{"formula": "the reaction MoO2Cl2* → MoO2Cl* + Cl* on Mo(321) precovered with 16.2 B per nm²", "case": "1.11 nm² cell", "xc": "optB88-vdW//rev-vdW-DF2", "remark": "the same calculation in rev-vdW-DF2 missed its lab check on clean surfaces' barriers; the barrier may be far too high, as the path may not begin at the reactant's lowest pose; the search may have missed a lower arrangement of the layer", "energy of the transition state relative to the gas-phase reactant [eV]": -2.82}
{"formula": "wet-chemical oxidation of the Si-Si bond in the SiGe model cluster Si(OH)3-Si(SiH3)2GeH3 by aqueous HO2⁻", "case": "3 extra explicit H2O, [etchant] = 1 M, multistep oxidation pathway", "xc": "ωB97M-V/SMD//B3LYP-D4", "remark": "this method missed its lab check", "Gibbs energy of the reactant complex relative to the separated reactants (25 °C) [kJ/mol]": -17.3, "Gibbs energy of the first transition state relative to the separated reactants (Si-O forms, 25 °C) [kJ/mol]": 17.8, "Gibbs energy of the intermediate relative to the separated reactants (adduct, 25 °C) [kJ/mol]": -9.0, "Gibbs energy of the second transition state relative to the separated reactants (Si-O forms, Si-Si breaks, O-O breaks and 2 H transfers, 25 °C) [kJ/mol]": 22.7, "Gibbs energy of the product complex relative to the separated reactants (25 °C) [kJ/mol]": -527.0}
{"formula": "low-density a-InGaZnO4 (ρ = 5.24 g/cm³)", "case": "O atom (bonded to 2 In and 1 Ga; 3.15 Å from the defect) at an O vacancy (charge +2; the missing O was bonded to 1 In and 2 Ga; nearest metals Ga at 2.0 Å, In at 2.6 Å, Zn at 2.8 Å, Ga at 2.8 Å and Ga at 3.2 Å)", "xc": "r²SCAN", "remark": "such values missed their lab check; a learned potential made the glass; includes a lasting rearrangement of the glass", "quadrupole coupling C_Q of ¹⁷O [MHz]": 4.33, "field-gradient asymmetry η": 0.21}
{"formula": "amorphous In-Ga-Zn-O (In:Ga:Zn = 2:1:2)", "case": "O atom (bonded to 2 In, 1 Ga and 1 Zn; 2.96 Å from the defect) at interstitial H (charge +1; as a hydroxyl; nearest metals In at 2.5 Å, In at 2.5 Å, In at 2.7 Å, Zn at 3.0 Å and In at 3.3 Å)", "xc": "r²SCAN", "remark": "not checked against measurements; a learned potential made the glass; without the cell's charged background, about 0.2 eV higher per unit of positive charge; with the core hole its sign may differ", "initial-state O 1s binding-energy shift (relative to its element's mean in the defect-free film) [eV]": -0.08, "initial-state O 1s binding-energy shift (relative to the same atom without the defect) [eV]": 0.11}
{"formula": "gas-phase reaction Ti(CH3O)F3 + CH3OH → Ti(CH3O)2F2 + HF", "xc": "ωB97X-D3(BJ)", "activation entropy at 298 K and 1 bar (from separated reactants, singlet path) [J/(mol K)]": -160.2, "zero-point contribution to the activation enthalpy (from separated reactants, singlet path) [kJ/mol]": -4.4}
{"formula": "atomic chlorine occupying a subsurface interstice of cobalt/silicon-terminated CoSi2(110)", "case": "Cl in its lowest-energy position at depths up to 2.15 Å, 1.2 atoms nm⁻²", "xc": "rev-vdW-DF2", "remark": "this method missed its lab check on pure metals; metastable, as a structure with a displaced host atom lies over 1 eV lower", "absorption energy (Cl taken from gaseous HCl minus ½ H2, negative if exothermic) [eV]": 5.16, "energy relative to Cl on the surface [eV]": 6.25}
{"formula": "first transition state in aqueous cleavage of the Si-N bond of Si(NH2)3-NH2 (cluster model of silicon nitride) by F⁻", "case": "1 further explicit water, etchant at 1 mol/L, associative path; at this point: Si-F forms", "xc": "ωB97M-V/SMD//B3LYP-D4", "Si-N Wiberg bond order (bond to the leaving group)": 0.76, "intrinsic atomic orbital charge on the central Si [e]": 1.72, "intrinsic atomic orbital charge on the leaving N [e]": -1.06, "Si-F Wiberg bond order (forming bond)": 0.19}
{"formula": "a-Ga-Zn-O (cation ratio Ga:Zn = 2:1)", "case": "O atom (bonded to 3 Ga; 3.98 Å from the defect) at an O vacancy (charge 0; the missing O was bonded to 3 Ga; nearest metals Ga at 1.4 Å, Ga at 1.5 Å, Ga at 2.8 Å, Ga at 3.4 Å and Ga at 3.6 Å)", "xc": "HSE06 on r2SCAN geometries", "remark": "such values missed their lab check; a learned potential made the glass; includes a lasting rearrangement of the glass", "quadrupole coupling C_Q of ¹⁷O [MHz]": 5.66}
{"formula": "beta-Si3N4", "case": "Au interstitial defect (Au_i), charge state +1", "xc": "r2SCAN + T-matrix", "remark": "not checked against measurements; the defect's scattering is probably a little low; a charged defect's resonance can depend on the cell's size; this method makes the pure crystal's conductivity far too high", "lowest resonant phonon-scattering frequency (sharp or broad, from the scattering phase shifts) [THz]": 1.5}
{"formula": "Mg substituted for one N atom 2.4 Å below the N-terminated ε-TaN(10-11) surface", "case": "Mg does not stay on-site when relaxed", "xc": "r2SCAN+rVV10 on rescaled rev-vdW-DF2 geometries", "remark": "the same calculation in rev-vdW-DF2 missed its lab check on pure metals; metastable, as the impurity lies over 1 eV lower away from the site; reference state: metastable, as a structure with a displaced host atom lies over 1 eV lower", "segregation energy (from the like site 4.8 Å deep, negative if this site is favored) [eV]": -2.00}
{"formula": "a-In-Zn-O (cation ratio In:Zn = 1:2)", "case": "O atom (bonded to 2 In and 2 Zn; 3.84 Å from the defect) at interstitial H (charge -1; as a hydroxyl; nearest metals Zn at 2.3 Å, Zn at 2.5 Å, In at 2.6 Å, In at 2.6 Å and In at 2.8 Å)", "xc": "r²SCAN", "remark": "such values missed their lab check; a learned potential made the glass; it may ionize in a larger cell; metals trap two of the electrons, and in HSE06 such forms are almost never as stable as charge +1; includes a lasting rearrangement of the glass", "quadrupole coupling C_Q of ¹⁷O [MHz]": 2.96, "field-gradient asymmetry η": 0.73}
{"formula": "α-Al2O3", "sg": "R-3c", "case": "Mg–Ga complex (MgAl–GaAl), charge 0, spin 1/2, about C1 symmetry, nucleus: Al with 6 O at 1.83 to 2.01 Å, 1.84 Å from the atom with the most spin", "xc": "HSE", "remark": "the isotropic part lacks core polarization", "isotropic ²⁷Al hyperfine coupling a [MHz]": -24.9, "axial ²⁷Al hyperfine coupling b (A∥ = a + 2b) [MHz]": 1.06}
{"formula": "SiC", "sg": "F-43m", "case": "Mg on Si's site at the C core of the 30° Shockley partial, Burgers vector 1/6⟨112⟩, line along ⟨110⟩, glide plane (111), core structure: glide set, with its core atoms paired along the line, one defect per 12.3 Å of line", "xc": "r²SCAN", "remark": "this method missed its lab check in Si", "binding energy to the dislocation (positive if they attract, Fermi level 0.49 eV above the valence band) [eV]": 1.55, "binding energy to the dislocation (positive if they attract, Fermi level 1.72 eV above the valence band) [eV]": 0.91}
{"formula": "gaseous PtHMe(cod)", "case": "name: (1,5-cyclooctadiene)hydrido(methyl)platinum", "xc": "B2GP-PLYP-D3(BJ)//ωB97X-D3(BJ)", "remark": "not checked against measurements; the ion is at best metastable", "anion vertical detachment energy [eV]": 0.20}
{"formula": "VSi2", "sg": "P6222", "case": "free-standing 0.61 nm diameter [0001] nanowire, 15 atoms per repeat, as V5Si10, 300 K, current along the wire", "xc": "r²SCAN", "remark": "not checked against measurements; partly reconstructed from the ideal cut; magnetic here, unlike the bulk, perhaps spuriously; functionals differ widely on its moments; its moments gain little, and may vanish with more k-points", "ballistic conductance (Fermi level shifted by -0.2 eV) [G₀]": 1.28, "ballistic conductance (Fermi level shifted by -0.1 eV) [G₀]": 1.80, "ballistic conductance (Fermi level shifted by +0.1 eV) [G₀]": 1.65, "ballistic conductance (Fermi level shifted by +0.2 eV) [G₀]": 1.73}
{"formula": "amorphous In-Ga oxide (In:Ga = 2:1)", "case": "In atom (bonded to 7 O; to 6 O without the defect; 2.86 Å from the defect) at interstitial H (charge -1; as a hydroxyl; nearest metals Ga at 2.4 Å, In at 2.5 Å, In at 2.7 Å, In at 2.7 Å and In at 2.8 Å)", "xc": "HSE06 on r2SCAN geometries", "remark": "such values missed their lab check, which had only other elements; a learned potential made the glass; metals trap two of the electrons, and in HSE06 such forms are almost never as stable as charge +1", "quadrupole coupling C_Q of ¹¹⁵In [MHz]": 272}
{"formula": "α-cristobalite SiO2(101) surface with OSiMe3 and OH densities of 2.4 and 2.4 nm⁻²", "case": "reaction O-H* + AlMe3 → O-AlMe2* + CH4 (first ligand exchange), 1.63 nm² supercell", "xc": "transition-state theory on RPBE//r2SCAN+rVV10", "remark": "r2SCAN+rVV10 missed its lab check on barriers", "log10 of the rate of crossing the barrier in s⁻¹ (from the gas at 1 Torr, per free site, 100 °C)": -20.3, "log10 of the rate of crossing the barrier in s⁻¹ (from the gas at 1 Torr, per free site, 200 °C)": -16.3, "log10 of the rate of crossing the barrier in s⁻¹ (from the gas at 1 Torr, per free site, 300 °C)": -13.7, "log10 of the rate of crossing the barrier in s⁻¹ (from the gas at 1 Torr, per free site, 400 °C)": -11.8}
{"formula": "SiGe (F-43m) at 6.25% Se occupancy of the Ge site (1.5×10²¹ Se atoms per cm³)", "case": "ordered alloy supercell, periodic charge-neutral doping, pristine r2SCAN lattice constants, SOC not included", "xc": "HSE06 on r2SCAN geometries", "remark": "not checked against measurements; its carriers are neither clearly free nor bound", "calculated gap between the doped cell's filled and empty bands (at the sampled k-points) [eV]": 0.081}
{"formula": "amorphous In-Ga-Zn-O (In:Ga:Zn = 3:1:1)", "case": "Ga atom (bonded to 4 O; 3.31 Å from the defect) at an O vacancy holding one H (charge -1; as H on metal; the missing O was bonded to 2 In and 2 Zn; nearest metals Zn at 1.7 Å, Zn at 1.9 Å, In at 2.4 Å, Zn at 2.5 Å and Ga at 3.2 Å)", "xc": "r²SCAN", "remark": "such values missed their lab check; a learned potential made the glass; it may ionize in a larger cell; metals trap two of the electrons, and in HSE06 such forms are almost never as stable as charge +1; includes a lasting rearrangement of the glass", "quadrupole coupling C_Q of ⁷¹Ga [MHz]": 16.4, "field-gradient asymmetry η": 0.68}
{"formula": "pristine Ta(110)", "case": "Si atom (in ClSi; bonded to Cl, and to 4 Ta of the surface) of reacted SiCl4 (split into ClSi (on Ta) and 3 × Cl (on Ta)), θ = 0.81 nm⁻²", "xc": "r2SCAN+rVV10", "remark": "other products may be lower", "bond length Si-Cl [Å]": 2.07, "shortest bond length Si-Ta (to the surface) [Å]": 2.47, "longest bond length Si-Ta (to the surface) [Å]": 2.86, "height above the adsorbate-free surface's top heavy atom [Å]": 1.8}
{"formula": "O vacancy with 2 of its neighboring O swapped for 2 N, near the a-HfO2/a-InGaZn4O7 interface", "case": "d_int = 0.6 Å (in a-InGaZn4O7, from interface #1)", "xc": "HSE", "remark": "one site in one model; a metastable level; a nearby site is lower; a lower state of another sort isn't counted; includes a wider rearrangement of the stack; an unsure charge correction; this method missed its lab check", "transition level above valence band of amorphous InGaZn4O7 (+5/+4) [eV]": 1.35}
{"formula": "amorphous In-Ga-Zn oxide (In:Ga:Zn = 1:2:1)", "case": "O atom (bonded to 2 Ga and 2 Zn at 1.95 to 2.03 Å), defect-free, quenched sample 8", "xc": "r²SCAN", "remark": "such values missed their lab check; a learned potential made the glass", "quadrupole coupling C_Q of ¹⁷O [MHz]": -2.31, "field-gradient asymmetry η": 0.69}
{"formula": "monoclinic ZrO2", "case": "Ta–Cl complex (TaZr–ClO), charge -1, spin 1/2, on the O site with 3 Zr at a mean 2.09 Å, about C1 symmetry, nucleus: O with 3 Zr at 2.04 to 2.15 Å, 3.44 Å from the atom with the most spin", "xc": "r2SCAN on HSE06 geometries", "remark": "this charge is never the stable one; the sign means little, as η is near 1", "quadrupole coupling eQVzz/h of ¹⁷O [MHz]": -0.47}
{"formula": "near-interfacial V_O defect with one Se atom added, a-Al2O3 on a-InGaZnO4", "case": "d_int = 0.2 Å (in a-InGaZnO4, from interface #1)", "xc": "HISS", "remark": "one site in one model; a metastable level in HSE06; includes a wider rearrangement of the stack; the same calculation in HSE06 missed its lab check", "transition level above valence band of amorphous InGaZnO4 (+1/0) [eV]": 2.29}
{"formula": "a-In-Ga-O (cation ratio In:Ga = 1:2)", "case": "O atom (bonded to 3 Ga at 1.85 to 1.93 Å), non-defective cell, melt-quench realization 5", "xc": "HSE06 on r2SCAN geometries", "remark": "such values missed their lab check; a learned potential made the glass", "quadrupole coupling C_Q of ¹⁷O [MHz]": 4.36}
{"formula": "Ruddlesden-Popper Ca5Hf4O13", "case": "stress-free, space group Cmc21, the ideal Ruddlesden-Popper cell's axes a ≤ b", "xc": "GGA-PBEsol", "remark": "not checked against measurements", "mean bond angle at the anions that join octahedra [degrees]": 146.1, "largest deviation of a cell angle from 90° [degrees]": 1.8}
{"formula": "HfO2/GaN(0001) interface", "case": "O atom (bonded to 2 Hf at 1.90 to 1.94 Å with an angle of 142°; 0.8 Å from the defect's centre; 2.4 Å into the amorphous HfO2 from the interface at the Ga face (0001) of GaN) at an O vacancy (charge 0; 2.5 Å into the amorphous HfO2 from the interface at the Ga face (0001) of GaN) in a stack", "xc": "HSE06 ΔSCF", "remark": "atoms' shifts narrowly missed their lab check; one small model of the interface; atoms move off their sites", "core-level O 1s binding-energy shift (relative to the mean line inside the amorphous HfO2 without the defect) [eV]": -0.90}
{"formula": "beta-Ga2O3", "sg": "C2/m", "case": "Os on Ga's site, on the Ga site with 6 O neighbours at a mean 2.00 Å, net spin 2 μB at charge +1 and 1 μB at charge 0", "xc": "r²SCAN", "remark": "the host also self-traps holes; such values missed their lab check", "emission width at 0 K (hole capture at charge 0) [eV]": 0.51}
{"formula": "P at the Σ5 symmetric tilt GB in bcc W with boundary plane (210) and tilt axis [001]", "case": "solute coverage 1.11 atoms/nm²", "xc": "GGA-PBEsol", "remark": "the same calculation in r2SCAN missed its lab check", "segregation energy from its most stable site in bulk W (negative if bound) (most stable site) [eV]": -3.14}
{"formula": "reaction Al(CH3CH(CH2)CH3)3Cl* + ZrCp2Cl* → Zr(CH3CH(CH2)CH3)Cp2Cl* + Al(CH3CH(CH2)CH3)2Cl* on Al-terminated D023-ZrAl3(110)", "xc": "optB88-vdW//rev-vdW-DF2", "remark": "this method puts whole depositions too far uphill", "reaction energy (each species adsorbed separately) [eV]": 0.33}
{"formula": "MgO", "sg": "Fm-3m", "case": "V on Mg's site, charge +1, 2 unpaired electrons", "xc": "PBEsol (partly with r2SCAN force constants) + T-matrix", "remark": "not checked against measurements; the defect's scattering is probably a little low; a charged defect's resonance can depend on the cell's size; leaves out scattering by the defect's spin or reorientation; sensitive to a small gap between the defect's levels", "lowest resonant phonon-scattering frequency (sharp or broad, from the scattering phase shifts) [THz]": 11}
{"formula": "reaction of the H2PO4⁻ anion with Al(OH)2(H2O)–OAl(OH)2(H2O) (model compound for Al2O3) that cleaves the Al–O linkage in water", "case": "with 3 extra explicit water molecules and 1 M etchant, route where the new group first attaches to the metal", "xc": "LC-ωPBE-D3(BJ)/SMD//B3LYP-D4", "remark": "this method missed its lab check; the metal has fewer neighbors than in many solids, so may react far more easily than its film; the metal may hold too few waters; ωB97M-V's barriers on metals are below measured ones; forms with a further bridge, which can be much lower, were left out", "Gibbs energy barrier at 25 °C (largest rise from the reactants or any minimum reached first) [kJ/mol]": 32.1, "log10 of the Eyring rate per bond in s⁻¹ (25 °C, 1 mol/L of etchant)": 7.2}